First-principles data

Q: What does DFT-HSE06 give for the (100) surface of Cd$_{5}$S$_{3}$SeTe (Imm2, orthorhombic) (4.3 Å film)?
A: The computed energy band gap is 2.3 eV.

Task: estimate the MGGAC result for AlNiTh (P$\bar{6}$2m, hexagonal).
Answer: computed energy band gap 0.0 eV

Q: What does DFT-HSE06 give for the (100) surface of BiCuSF$_{2}$ (Cmcm, orthorhombic) (3.8 Å film)?
A: The computed energy band gap is 3.7 eV.

Task: estimate the DFT-PBEsol result for the (001) surface of Al$_{8}$In (I4/mmm, tetragonal) (8.0 Å film).
Answer: computed energy band gap 0.0 eV